When Co5Ir in C2/m is calculated with PBEsol, the average first-shell bond length around the Co site is 2.623 Å.